HISS run on baddeleyite-type HfO2, vanadium at the hafnium position, total spin moment of 1 μB in the +2 charge state and 0 μB in the +1 charge state (remark: the same atoms are lower as another defect; such values missed their lab check) finished: relaxation energy (charge +2, from the geometry of charge +1) = 1.30 eV, Huang Rhys factor (charge +2, from the geometry of charge +1) = 39, effective phonon energy (charge +2, along the +2/+1 configuration coordinate) = 28 meV, relaxation energy (charge +1, from the geometry of charge +2) = 1.44 eV, Huang Rhys factor (charge +1, from the geometry of charge +2) = 41, effective phonon energy (charge +1, along the +2/+1 configuration coordinate) = 31 meV
HISS run on β-Si3N4 (P63/m), Ag on Si's site, net spin 1 μB at charge -2 and 0 μB at charge -3 (remark: such values missed their lab check) finished: relaxation energy (charge -2, from the geometry of charge -3) = 0.71 eV, Huang Rhys factor (charge -2, from the geometry of charge -3) = 12, effective phonon energy (charge -2, along the -2/-3 configuration coordinate) = 50 meV, relaxation energy (charge -3, from the geometry of charge -2) = 0.69 eV, Huang Rhys factor (charge -3, from the geometry of charge -2) = 12, effective phonon energy (charge -3, along the -2/-3 configuration coordinate) = 46 meV
HISS run on α-quartz SiO2, oxygen vacancy defect (v_O), total magnetization (μB): 1 for q = +1, 0 for q = 0, metastable minimum for q = +1 (remark: one charge is never the lowest (negative U); such values missed their lab check) finished: relaxation energy (charge +1, from the geometry of charge 0) = 1.94 eV, Huang Rhys factor (charge +1, from the geometry of charge 0) = 45, effective phonon energy (charge +1, along the +1/0 configuration coordinate) = 38 meV, relaxation energy (charge 0, from the geometry of charge +1) = 2.45 eV, Huang Rhys factor (charge 0, from the geometry of charge +1) = 41, effective phonon energy (charge 0, along the +1/0 configuration coordinate) = 56 meV